formula  case  theory  remark  result
gas-phase dissociative ionization e⁻ + Ru(CO)2(tBu-dad) → Ru(CO)(tBu-dad)⁺ (rearranged) + CO + 2 e⁻  tBu-dad: 1,4-di-tert-butyl-1,4-diazabutadiene  r2SCAN-D4//ωB97X-D3(BJ)  not checked against measurements; a ground state's spin is unsure  thermochemical threshold energy at 0 K 8.23 eV
c-BN  Vac_{N}-Mg_{B} associate, charge +1, spin 1/2, about C3v symmetry, nucleus: B with 3 N at 1.48 to 1.49 Å, with the most spin, mean of 3 alike  HSE06 hybrid DFT  in a test radical the isotropic part was over 25% off the all-electron value  principal ¹¹B hyperfine value (smallest in size) -2.90 MHz; principal ¹¹B hyperfine value (middle in size) -3.04 MHz; principal ¹¹B hyperfine value (largest in size) 27.5 MHz; core-polarization part of the isotropic ¹¹B hyperfine coupling -12.1 MHz